A neutral Ti-on-Pd antisite in Ti2Pt3Pd3 in P63/mmc (48-atom cell, from the pure elements) was studied in DFT (r2SCAN), where its ΔE_f equals 0.2 eV. IrCo5 in P-62m was studied in PET-OMat-S (machine-learned potential), where its volume per atom equals 12 Å³/atom.